First-principles data

NiInSn (#160) by DFT (r2SCAN) -> volume 20.2 Å^3/atom
Al10Cu2NbTaTi2 (#139) by DFT (PBEsol) -> volume 15.3 Å^3/atom